Computed values

| Formula | Symmetry | Case | Method | Result |
|---|---|---|---|---|
| C54 TiSi₂ | Fddd, #70 | +2.4% [100] uniaxial strain, lateral dimensions fixed | MACE-MPA-0 (machine-learned potential) | energy relative to the unstrained cell 6.288 meV/atom; uniaxial stress, positive in tension 5.952 GPa |
| rhombohedral Zn₄HgSe₂Te₃ | R3m, #160 | ε_[112̄0] = +1.2%, uniaxial | PET-OMat-S+D3(BJ) (machine-learned potential) | energy relative to the unstrained cell 0.602 meV/atom; uniaxial stress, positive in tension 0.589 GPa |
| orthorhombic AlB₂N₃ | Imm2, #44 | ε_[010] = -1.5%, uniaxial | PBEsol | energy relative to the unstrained cell 3.033 meV/atom; uniaxial stress, positive in tension -8.911 GPa |
| orthorhombic V₂Mg₃O₈ | Cmce, #64 | +1% isotropic strain within the (001) plane | r2SCAN | energy relative to the unstrained cell 1.529 meV/atom; mean in-plane stress, positive in tension 2.193 GPa |
| monoclinic Cd₃ZnSSe₂Te | Cm, #8 | ε_[010] = +2%, uniaxial | Stillinger-Weber (force field) | energy relative to the unstrained cell 2.380 meV/atom; uniaxial stress, positive in tension 1.408 GPa |
| Cu3N | Pm-3m | +1.5% biaxial strain in the (001) plane | PET-OMat-S (machine-learned potential) | energy relative to the unstrained cell 5.150 meV/atom; mean in-plane stress, positive in tension 3.833 GPa |
| trigonal Al₂GaBP₄ | P3m1, #156 | +1.5% isotropic strain within the (0001) plane | SevenNet-0+D3(BJ) (machine-learned potential) | energy relative to the unstrained cell 4.072 meV/atom; mean in-plane stress, positive in tension 2.415 GPa |
| rhombohedral SnCdPb₂Se₄ | R3m, #160 | +1.6% [0001] uniaxial strain, lateral dimensions fixed | r2SCAN | energy relative to the unstrained cell 1.506 meV/atom; uniaxial stress, positive in tension 1.026 GPa |
| rhombohedral Zn₃CdMgS₅ | R3m, #160 | +2% isotropic strain within the (0001) plane | r2SCAN+D4 | energy relative to the unstrained cell 6.692 meV/atom; mean in-plane stress, positive in tension 2.492 GPa |
| orthorhombic AlInPAs | Pmm2, #25 | +2% isotropic strain within the (001) plane | PET-OMAD-S (machine-learned potential) | energy relative to the unstrained cell 5.187 meV/atom; mean in-plane stress, positive in tension 1.714 GPa |
| Sr2Li2HfSe5 | C2/m | -0.5% biaxial strain in the (001) plane | PBEsol | energy relative to the unstrained cell 0.351 meV/atom; mean in-plane stress, positive in tension -0.480 GPa |
| rhombohedral Zn₄CdS₅ | R3m, #160 | applied [0001]–[112̄0] shear of +3.6% | r2SCAN | energy relative to the unstrained cell 2.042 meV/atom; shear stress 0.879 GPa |
| CrMn2Ni | P4/mmm | +1.5% uniaxial strain along [100], other dimensions held | MEAM (force field) | energy relative to the unstrained cell 1.184 meV/atom; uniaxial stress, positive in tension 2.035 GPa |
| geikielite (MgTiO3) | R-3 | -3.6% uniaxial strain along [1-100] | PBEsol | energy relative to the unstrained cell 10.87 meV/atom; uniaxial stress, positive in tension -9.486 GPa |
| rhombohedral AlCuTe₂ | R3m, #160 | ε_[11̄00] = +1.5%, uniaxial | PET-OMAD-S (machine-learned potential) | energy relative to the unstrained cell 1.088 meV/atom; uniaxial stress, positive in tension 0.852 GPa |
| In4GeS3 | I4/mmm | +2% uniaxial strain along [100] | PET-OMat-S (machine-learned potential) | energy relative to the unstrained cell 2.250 meV/atom; uniaxial stress, positive in tension 1.522 GPa |
| CuIn2AsSe2 | I-4m2 | +3% biaxial strain in the (001) plane, other dimensions held | MACE-MPA-0 (machine-learned potential) | energy relative to the unstrained cell 15.28 meV/atom; mean in-plane stress, positive in tension 2.856 GPa |
| orthorhombic Sn₂OFBr | Cmme, #67 | applied [010]–[001] shear of +5.4% | r2SCAN+D3(BJ)-ATM | energy relative to the unstrained cell 0.695 meV/atom; shear stress 0.722 GPa |
| Si3C | P-4m2 | +1.6% biaxial strain in the (001) plane | PBEsol | energy relative to the unstrained cell 4.667 meV/atom; mean in-plane stress, positive in tension 3.330 GPa |
| tetragonal BiCu₂LiS₄ | I4̄2m, #121 | +1.5% equibiaxial strain in (001), other strain components zero | HSE06 | energy relative to the unstrained cell 2.976 meV/atom; mean in-plane stress, positive in tension 1.463 GPa |
| rhombohedral Ti₂HgZnO₆ | R3, #146 | +2.4% [0001] uniaxial strain, lateral dimensions fixed | LDA | energy relative to the unstrained cell 4.140 meV/atom; uniaxial stress, positive in tension 4.995 GPa |
| orthorhombic K₄SiGeP₄ | I222, #23 | +2% [001] uniaxial strain, lateral dimensions fixed | PET-MAD-S 1.6+D3(BJ) (machine-learned potential) | energy relative to the unstrained cell 1.837 meV/atom; uniaxial stress, positive in tension 1.024 GPa |
| trigonal Sn₂As₂Te₅ | P3̄m1, #164 | -2% isotropic strain within the (0001) plane | LDA | energy relative to the unstrained cell 6.244 meV/atom; mean in-plane stress, positive in tension -1.778 GPa |
| trigonal Fe₂Si | P3̄m1, #164 | -0.5% isotropic strain within the (0001) plane | SevenNet-l3i5 (machine-learned potential) | energy relative to the unstrained cell 0.823 meV/atom; mean in-plane stress, positive in tension -2.426 GPa |